Simulation summary

According to BSE on r2SCAN, wurtzite-derived Mg₂N₃Sb has a linear dichroism of the N K edge of 2.54 Mb and a depth of the N K edge's first peak under the conduction band by the Bethe-Salpeter equation of 0.3 eV. At the BSE on r2SCAN level, NOP (I2₁2₁2₁) shows a linear dichroism of the N K edge of 5.42 Mb and a depth of the N K edge's first peak under the conduction band by the Bethe-Salpeter equation of 1.8 eV. At the BSE on r2SCAN level, ordered Mg₂.₅Zn₀.₅N₂ (Pmmn) shows a linear dichroism of the N K edge of 2.20 Mb and a depth of the N K edge's first peak under the conduction band by the Bethe-Salpeter equation of -1.3 eV. At the BSE on r2SCAN level, hexagonal antiperovskite Ba₃NSb shows a linear dichroism of the N K edge of 0.96 Mb and a depth of the N K edge's first peak under the conduction band by the Bethe-Salpeter equation of -0.8 eV. At the BSE on r2SCAN level, Hf₃N₂O₃ (Cmcm) shows a linear dichroism of the N K edge of 2.01 Mb and a depth of the N K edge's first peak under the conduction band by the Bethe-Salpeter equation of 0.4 eV. According to BSE on r2SCAN, ordered In₀.₅Al₀.₅N (Pna2₁) has a linear dichroism of the N K edge of 1.49 Mb and a depth of the N K edge's first peak under the conduction band by the Bethe-Salpeter equation of -1.4 eV. According to BSE on r2SCAN, AsN₉ (P2₁/c) has a linear dichroism of the N K edge of 17.09 Mb and a depth of the N K edge's first peak under the conduction band by the Bethe-Salpeter equation of 4.5 eV. At the BSE on r2SCAN level, N₃TaZn₂ (Cmc2₁) shows a linear dichroism of the N K edge of 1.10 Mb and a depth of the N K edge's first peak under the conduction band by the Bethe-Salpeter equation of -1.5 eV.